Calculated properties

Formula & Space group & System & Functional & Remark & Result \\
\hline
HfOsP & #189 & r2SCAN structure & r2SCAN + Boltzmann transport with a constant mean free path & this method missed its lab check; so anisotropic that a polycrystal's value can lie far from the mean & apparent carrier concentration from the magnitude of the mean Hall coefficient at 295 K 1.04 ×10²² cm⁻³; Hall mobility at 295 K normalized to a 1 nm mean free path 3.77 cm²/Vs \\
CaPtSi & #198 & r2SCAN structure & r2SCAN + Boltzmann transport with a constant mean free path & this method missed its lab check & apparent carrier concentration from the magnitude of the mean Hall coefficient at 295 K 0.685 ×10²² cm⁻³; Hall mobility at 295 K normalized to a 1 nm mean free path 2.44 cm²/Vs \\
La$_{3}$Ni$_{3}$Zn & #63 & r2SCAN structure, axes a < b < c & r2SCAN + SOC + Boltzmann transport with a constant mean free path & the same calculation in r2SCAN missed its lab check & apparent carrier concentration from the magnitude of the mean Hall coefficient at 295 K 2.36 ×10²² cm⁻³; Hall mobility at 295 K normalized to a 1 nm mean free path 1.27 cm²/Vs \\
Sc$_{3}$GaC & #221 & r2SCAN structure & r2SCAN + Boltzmann transport with a constant mean free path & this method missed its lab check; its Fermi surface is small, so slight doping could change this greatly & apparent carrier concentration from the magnitude of the mean Hall coefficient at 295 K 0.0400 ×10²² cm⁻³; Hall mobility at 295 K normalized to a 1 nm mean free path 6.22 cm²/Vs \\
LaAu$_{2}$Si$_{2}$ & #139 & r2SCAN structure & r2SCAN + SOC + Boltzmann transport with a constant mean free path & the same calculation in r2SCAN missed its lab check & apparent carrier concentration from the magnitude of the mean Hall coefficient at 295 K 1.76 ×10²² cm⁻³; Hall mobility at 295 K normalized to a 1 nm mean free path 2.03 cm²/Vs \\
Nb$_{3}$B$_{4}$ & #71 & r2SCAN structure, axes a < b < c & HSE06 + Boltzmann transport with a constant mean free path & the same calculation in r2SCAN missed its lab check & apparent carrier concentration from the magnitude of the mean Hall coefficient at 295 K 5.03 ×10²² cm⁻³; Hall mobility at 295 K normalized to a 1 nm mean free path 1.16 cm²/Vs \\
niobium monosulfide & #187 & r2SCAN structure & r2SCAN + SOC + Boltzmann transport with a constant mean free path & the same calculation in r2SCAN missed its lab check & apparent carrier concentration from the magnitude of the mean Hall coefficient at 295 K 6.58 ×10²² cm⁻³; Hall mobility at 295 K normalized to a 1 nm mean free path 1.15 cm²/Vs \\
rocksalt lutetium monosulfide & - & r2SCAN structure & LAK + Boltzmann transport with a constant mean free path & the same calculation in r2SCAN missed its lab check & apparent carrier concentration from the magnitude of the mean Hall coefficient at 295 K 3.27 ×10²² cm⁻³; Hall mobility at 295 K normalized to a 1 nm mean free path 2.04 cm²/Vs \\
YMgZn & #189 & r2SCAN structure & LAK + Boltzmann transport with a constant mean free path & the same calculation in r2SCAN missed its lab check; so anisotropic that a polycrystal's value can lie far from the mean & apparent carrier concentration from the magnitude of the mean Hall coefficient at 295 K 1.90 ×10²² cm⁻³; Hall mobility at 295 K normalized to a 1 nm mean free path 2.02 cm²/Vs \\
Ti$_{2}$P & #189 & r2SCAN structure & LAK + Boltzmann transport with a constant mean free path & the same calculation in r2SCAN missed its lab check & apparent carrier concentration from the magnitude of the mean Hall coefficient at 295 K 2.21 ×10²² cm⁻³; Hall mobility at 295 K normalized to a 1 nm mean free path 1.31 cm²/Vs \\
B20 PdAl & - & r2SCAN structure & HSE06 + Boltzmann transport with a constant mean free path & the same calculation in r2SCAN missed its lab check & apparent carrier concentration from the magnitude of the mean Hall coefficient at 295 K 0.866 ×10²² cm⁻³; Hall mobility at 295 K normalized to a 1 nm mean free path 3.96 cm²/Vs \\
Sc$_{5}$Re$_{2}$C$_{7}$ & #65 & r2SCAN structure, axes c < a < b & HSE06 + Boltzmann transport with a constant mean free path & the same calculation in r2SCAN missed its lab check; so anisotropic that a polycrystal's value can lie far from the mean & apparent carrier concentration from the magnitude of the mean Hall coefficient at 295 K 1.06 ×10²² cm⁻³; Hall mobility at 295 K normalized to a 1 nm mean free path 2.08 cm²/Vs \\
SrCu$_{4}$As$_{2}$ & #166 & r2SCAN structure & LAK + Boltzmann transport with a constant mean free path & the same calculation in r2SCAN missed its lab check & apparent carrier concentration from the magnitude of the mean Hall coefficient at 295 K 0.903 ×10²² cm⁻³; Hall mobility at 295 K normalized to a 1 nm mean free path 2.03 cm²/Vs \\
YBi$_{2}$Cu$_{2}$O$_{4}$Se$_{2}$ & #139 & r2SCAN structure & r2SCAN + Boltzmann transport with a constant mean free path & this method missed its lab check; so anisotropic that a polycrystal's value can lie far from the mean; numerically unsure, as it hardly conducts in one direction & apparent carrier concentration from the magnitude of the mean Hall coefficient at 295 K 1.82 ×10²² cm⁻³ \\
HfRhGe & Pnma & r2SCAN structure, axes b < a < c & r2SCAN + Boltzmann transport with a constant mean free path & this method missed its lab check; the bands' parts of the mean Hall coefficient nearly cancel, so unequal scattering could change even its sign & apparent carrier concentration from the magnitude of the mean Hall coefficient at 295 K 7.88 ×10²² cm⁻³; Hall mobility at 295 K normalized to a 1 nm mean free path 0.479 cm²/Vs \\
D022 TaNi3 & I4/mmm & r2SCAN structure & HSE06 + Boltzmann transport with a constant mean free path & the same calculation in r2SCAN missed its lab check & apparent carrier concentration from the magnitude of the mean Hall coefficient at 295 K 7.21 ×10²² cm⁻³; Hall mobility at 295 K normalized to a 1 nm mean free path 0.645 cm²/Vs \\
CrGa$_{4}$ & #229 & r2SCAN structure & LAK + Boltzmann transport with a constant mean free path & the same calculation in r2SCAN missed its lab check; the mean Hall coefficient's sign depends on the scattering that is assumed; may not be converged & apparent carrier concentration from the magnitude of the mean Hall coefficient at 295 K 0.109 ×10²² cm⁻³; Hall mobility at 295 K normalized to a 1 nm mean free path 4.91 cm²/Vs \\
LuB$_{2}$C$_{2}$ & #127 & r2SCAN structure & LAK + Boltzmann transport with a constant mean free path & the same calculation in r2SCAN missed its lab check & apparent carrier concentration from the magnitude of the mean Hall coefficient at 295 K 2.33 ×10²² cm⁻³; Hall mobility at 295 K normalized to a 1 nm mean free path 1.77 cm²/Vs \\
molybdenum antimonide & #229 & r2SCAN structure & r2SCAN + Boltzmann transport with a constant mean free path & this method missed its lab check; the bands' parts of the mean Hall coefficient nearly cancel, so unequal scattering could change even its sign & apparent carrier concentration from the magnitude of the mean Hall coefficient at 295 K 5.27 ×10²² cm⁻³; Hall mobility at 295 K normalized to a 1 nm mean free path 0.522 cm²/Vs \\
Hf$_{2}$Pd & #227 & r2SCAN structure & r2SCAN + SOC + Boltzmann transport with a constant mean free path & the same calculation in r2SCAN missed its lab check; it has a gap, or nearly one, in some functional, so may be no metal & apparent carrier concentration from the magnitude of the mean Hall coefficient at 295 K 1.12 ×10²² cm⁻³; Hall mobility at 295 K normalized to a 1 nm mean free path 2.03 cm²/Vs \\
HfOs$_{2}$ & #194 & r2SCAN structure & PBEsol + Boltzmann transport with a constant mean free path & the same calculation in r2SCAN missed its lab check & apparent carrier concentration from the magnitude of the mean Hall coefficient at 295 K 10.4 ×10²² cm⁻³; Hall mobility at 295 K normalized to a 1 nm mean free path 0.370 cm²/Vs \\
YB2C2 & P4/mbm & r2SCAN structure & LAK + Boltzmann transport with a constant mean free path & the same calculation in r2SCAN missed its lab check & apparent carrier concentration from the magnitude of the mean Hall coefficient at 295 K 2.36 ×10²² cm⁻³; Hall mobility at 295 K normalized to a 1 nm mean free path 1.78 cm²/Vs \\
IrCuB & #43 & r2SCAN structure, axes c < a < b & r2SCAN + SOC + Boltzmann transport with a constant mean free path & the same calculation in r2SCAN missed its lab check & apparent carrier concentration from the magnitude of the mean Hall coefficient at 295 K 3.58 ×10²² cm⁻³; Hall mobility at 295 K normalized to a 1 nm mean free path 0.475 cm²/Vs \\
Td-NbIrTe4 & Pmn21 & r2SCAN structure, axes a < b < c & LAK + Boltzmann transport with a constant mean free path & the same calculation in r2SCAN missed its lab check; without dispersion, so weakly bound layers or chains may lie too far apart; its Fermi surface is small, so slight doping could change this greatly; so anisotropic that a polycrystal's value can lie far from the mean & apparent carrier concentration from the magnitude of the mean Hall coefficient at 295 K 0.0909 ×10²² cm⁻³; Hall mobility at 295 K normalized to a 1 nm mean free path 3.40 cm²/Vs \\